Calculated properties

Cu2 Zn3 Zr1 (space group P6_3/mmc, hexagonal)
functional: r²SCAN
quadrupole coupling size (Cu): 0.976 MHz
highest NQR line (Cu): 0.488 MHz